Computed values

According to HSE06, a C dangling bond (backed by three Si) near the interface of SiO2 on the polar faces of 4H-SiC (0.8 Å into the 4H-SiC from interface 2, the C face, (000-1), of 4H-SiC against SiO2, total charge 0, reaction: C-H + HCl → C-Cl + H2) (remark: one path at one site in one model; the reactants have a lower arrangement; not checked against measurements) has an initial-state energy relative to the isolated neutral passivated site and gas-phase HCl of 0.72 eV.